Simulation summary

| Compound | Symmetry | Case | Functional | N(E) within ~0.4 eV of E<sub>F</sub> [states/eV per atom] |
|---|---|---|---|---|
| Mg<sub>2</sub>In<sub>4</sub>AlZnSn<sub>4</sub> | #23 | (010) plane strained biaxially by -1% | LDA | 0.374 |